First-principles data

DFT (PBEsol) gives SrPtZn2Si [I4mm] a density of states N(E) averaged over approximately E_F ± 0.2 eV of 0.356 states/eV per atom, a Hill shear modulus of 35.44 GPa, an E_VRH of 93.62 GPa, a second-order elastic constant C11 of 142.4 GPa, a second-order elastic constant C12 of 32.82 GPa and a second-order elastic constant C13 of 75.87 GPa.

r2SCAN+D3(BJ) gives Pd2In3 [#164] a density of states N(E) averaged over approximately E_F ± 0.2 eV of 0.263 states/eV per atom.